First-principles data

| crystal | method | remark | result |
|---|---|---|---|
| cubic Cr (100)/tetragonal MnO2 (100) | r2SCAN+rVV10 | this method failed a lab check: work of separation | W_sep 3.84 J/m2 |
| C2/c Pd5B2(100) on P21/m Pt6Si5(001) | r2SCAN+rVV10 | - | W_sep 3.37 J/m2; minimum distance across the interface d_min 2.27 Å; work function difference (Pd5B2 minus Pt6Si5) -0.22 eV |
| P-3m1 HfSe2(0001) on R-3m MgAl2Se4(0001) | r2SCAN+rVV10 | - | W_sep 0.27 J/m2; minimum distance across the interface d_min 3.88 Å; interface dipole 0.04 eV |
| Pm-3m YZn(111) on R-3m Sb2Te3(0001) | r2SCAN+rVV10 | this method failed a lab check: work of separation | W_sep 2.60 J/m2 |